Relaxed structures from a DFT study of CCHCH2CHC adsorbed on Pt(111)

They can include metastable forms and reference structures, such as a clean host or a free molecule. Learned potentials proposed many of the starting structures, and made any amorphous part.

A slab (C5H4Pt76), relaxed in rev-vdW-DF2 with the first 38 atoms held:
85
Lattice="12.1874 0 0 -6.0937 10.5546 0 0 0 25" pbc="T T F"
Pt 0 0 6
Pt 4.811 0.555 6
Pt 9.622 1.111 6
Pt 2.245 1.667 6
Pt 7.056 2.222 6
Pt -0.321 2.777 6
Pt 4.49 3.333 6
Pt 9.301 3.889 6
Pt 1.924 4.444 6
Pt 6.735 5 6
Pt -0.641 5.555 6
Pt 4.169 6.111 6
Pt -3.207 6.666 6
Pt 1.604 7.222 6
Pt 6.414 7.777 6
Pt -0.962 8.333 6
Pt 3.849 8.888 6
Pt -3.528 9.444 6
Pt 1.283 9.999 6
Pt 3.207 0.37 8.283
Pt 8.018 0.926 8.283
Pt 0.641 1.481 8.283
Pt 5.452 2.037 8.283
Pt 10.263 2.592 8.283
Pt 2.886 3.148 8.283
Pt 7.697 3.703 8.283
Pt 0.321 4.259 8.283
Pt 5.132 4.814 8.283
Pt -2.245 5.37 8.283
Pt 2.566 5.925 8.283
Pt 7.377 6.481 8.283
Pt 0 7.036 8.283
Pt 4.811 7.592 8.283
Pt -2.566 8.147 8.283
Pt 2.245 8.703 8.283
Pt -5.132 9.258 8.283
Pt -0.321 9.814 8.283
Pt 4.49 10.369 8.283
Pt 1.597 0.191 10.527
Pt 11.217 1.308 10.53
Pt 3.851 1.867 10.529
Pt 1.276 2.977 10.53
Pt 3.521 4.643 10.535
Pt 3.191 7.406 10.521
Pt 0.627 8.536 10.531
Pt 5.448 9.071 10.522
Pt -1.93 9.643 10.534
Pt 2.877 10.195 10.53
Pt 6.425 0.783 10.566
Pt 8.663 2.432 10.585
Pt 6.113 3.528 10.572
Pt -1.304 4.083 10.584
Pt 8.346 5.181 10.594
Pt 0.919 5.745 10.563
Pt 5.786 6.279 10.593
Pt -1.616 6.845 10.575
Pt -4.159 7.945 10.592
Pt -0.013 0.041 12.834
Pt 4.781 0.586 12.835
Pt 9.636 1.055 12.821
Pt 2.253 1.71 12.829
Pt -0.261 2.752 12.823
Pt 4.451 3.367 12.812
Pt 1.927 4.47 12.839
Pt 4.087 6.179 12.85
Pt 1.587 7.26 12.832
Pt -0.971 8.397 12.814
Pt 3.809 8.903 12.827
Pt -3.562 9.555 12.844
Pt 1.263 10.004 12.834
Pt 6.596 5.175 12.928
Pt -3.327 6.861 12.93
Pt 6.327 7.905 12.858
Pt 6.996 2.152 12.963
Pt 9.37 3.813 12.955
Pt -0.55 5.604 12.96
C 7.668 3.687 13.998
C -2.212 5.409 13.998
C 7.184 4.578 14.977
C -2.925 6.127 14.978
H 6.282 4.282 15.525
H -2.382 6.905 15.528
C 8.065 5.565 15.716
H 7.441 6.402 16.067
H 8.44 5.06 16.631

A slab (C5H4Pt76), relaxed in rev-vdW-DF2 with the first 38 atoms held:
85
Lattice="12.1874 0 0 -6.0937 10.5546 0 0 0 25" pbc="T T F"
Pt 0 0 6
Pt 4.811 0.555 6
Pt 9.622 1.111 6
Pt 2.245 1.667 6
Pt 7.056 2.222 6
Pt -0.321 2.777 6
Pt 4.49 3.333 6
Pt 9.301 3.889 6
Pt 1.924 4.444 6
Pt 6.735 5 6
Pt -0.641 5.555 6
Pt 4.169 6.111 6
Pt -3.207 6.666 6
Pt 1.604 7.222 6
Pt 6.414 7.777 6
Pt -0.962 8.333 6
Pt 3.849 8.888 6
Pt -3.528 9.444 6
Pt 1.283 9.999 6
Pt 3.207 0.37 8.283
Pt 8.018 0.926 8.283
Pt 0.641 1.481 8.283
Pt 5.452 2.037 8.283
Pt 10.263 2.592 8.283
Pt 2.886 3.148 8.283
Pt 7.697 3.703 8.283
Pt 0.321 4.259 8.283
Pt 5.132 4.814 8.283
Pt -2.245 5.37 8.283
Pt 2.566 5.925 8.283
Pt 7.377 6.481 8.283
Pt 0 7.036 8.283
Pt 4.811 7.592 8.283
Pt -2.566 8.147 8.283
Pt 2.245 8.703 8.283
Pt -5.132 9.258 8.283
Pt -0.321 9.814 8.283
Pt 4.49 10.369 8.283
Pt 1.597 0.196 10.524
Pt 6.413 0.732 10.524
Pt 11.219 1.289 10.534
Pt 8.65 2.392 10.536
Pt -1.289 4.069 10.534
Pt 8.335 5.181 10.523
Pt -1.608 6.852 10.535
Pt -4.173 7.967 10.522
Pt -1.92 9.64 10.528
Pt 3.852 1.877 10.563
Pt 1.279 2.99 10.566
Pt 6.075 3.514 10.562
Pt 3.532 4.638 10.588
Pt 0.967 5.735 10.581
Pt 5.75 6.291 10.588
Pt 3.211 7.392 10.584
Pt 0.643 8.484 10.566
Pt 5.433 9.066 10.56
Pt 2.89 10.152 10.561
Pt 0.006 0.003 12.836
Pt 4.806 0.557 12.847
Pt 9.608 1.111 12.836
Pt 2.23 1.633 12.822
Pt 7.067 2.218 12.842
Pt -0.377 2.74 12.837
Pt 9.308 3.867 12.829
Pt 6.841 4.985 12.823
Pt -0.716 5.555 12.831
Pt -3.201 6.676 12.834
Pt 6.512 7.817 12.819
Pt -1.024 8.365 12.841
Pt -3.513 9.477 12.821
Pt 1.247 10.05 12.825
Pt 1.799 4.384 12.914
Pt 1.467 7.264 12.912
Pt 4.533 3.28 12.985
Pt 4.337 6.132 13.014
Pt 3.867 8.957 12.979
C 3.55 4.614 14.053
C 3.226 7.432 14.051
C 2.511 4.622 15.007
C 2.216 7.189 15.005
H 2.316 3.689 15.547
H 1.816 8.054 15.546
C 2.063 5.871 15.731
H 1.01 5.751 16.031
H 2.642 5.939 16.676

A slab (C5H4Pt76), relaxed in rev-vdW-DF2 with the first 38 atoms held:
85
Lattice="12.1874 0 0 -6.0937 10.5546 0 0 0 25" pbc="T T F"
Pt 0 0 6
Pt 4.811 0.555 6
Pt 9.622 1.111 6
Pt 2.245 1.667 6
Pt 7.056 2.222 6
Pt -0.321 2.777 6
Pt 4.49 3.333 6
Pt 9.301 3.889 6
Pt 1.924 4.444 6
Pt 6.735 5 6
Pt -0.641 5.555 6
Pt 4.169 6.111 6
Pt -3.207 6.666 6
Pt 1.604 7.222 6
Pt 6.414 7.777 6
Pt -0.962 8.333 6
Pt 3.849 8.888 6
Pt -3.528 9.444 6
Pt 1.283 9.999 6
Pt 3.207 0.37 8.283
Pt 8.018 0.926 8.283
Pt 0.641 1.481 8.283
Pt 5.452 2.037 8.283
Pt 10.263 2.592 8.283
Pt 2.886 3.148 8.283
Pt 7.697 3.703 8.283
Pt 0.321 4.259 8.283
Pt 5.132 4.814 8.283
Pt -2.245 5.37 8.283
Pt 2.566 5.925 8.283
Pt 7.377 6.481 8.283
Pt 0 7.036 8.283
Pt 4.811 7.592 8.283
Pt -2.566 8.147 8.283
Pt 2.245 8.703 8.283
Pt -5.132 9.258 8.283
Pt -0.321 9.814 8.283
Pt 4.49 10.369 8.283
Pt 6.421 0.737 10.531
Pt 3.839 1.854 10.521
Pt 8.665 2.389 10.545
Pt 1.285 2.964 10.533
Pt 6.097 3.518 10.526
Pt -1.284 4.065 10.526
Pt 8.338 5.188 10.526
Pt 0.973 5.747 10.532
Pt -1.601 6.853 10.524
Pt 0.66 8.52 10.528
Pt -1.934 9.629 10.524
Pt 1.565 0.175 10.609
Pt 11.216 1.272 10.579
Pt 3.537 4.658 10.551
Pt 5.772 6.307 10.555
Pt 3.241 7.429 10.614
Pt -4.186 7.967 10.553
Pt 5.444 9.07 10.617
Pt 2.917 10.157 10.636
Pt 4.797 0.571 12.831
Pt 2.298 1.701 12.843
Pt 7.012 2.247 12.838
Pt -0.291 2.827 12.806
Pt 4.495 3.31 12.821
Pt 9.307 3.969 12.835
Pt 1.927 4.451 12.831
Pt 6.771 4.962 12.821
Pt -0.637 5.559 12.823
Pt -3.148 6.672 12.834
Pt 1.561 7.208 12.819
Pt -0.942 8.332 12.823
Pt -3.434 9.419 12.849
Pt 1.184 10.03 12.829
Pt 9.53 1.325 12.912
Pt 4.159 5.996 12.927
Pt 6.558 7.743 12.904
Pt 0.186 0.018 12.982
Pt 3.706 8.976 13.121
C 10.541 0.081 13.977
C 4.952 7.441 14.001
C 5.378 10.513 15.032
C 4.458 8.177 15.089
H -0.364 0.854 15.554
H 3.622 7.756 15.656
C 5.328 9.216 15.8
H 6.338 8.808 15.972
H 4.893 9.432 16.791
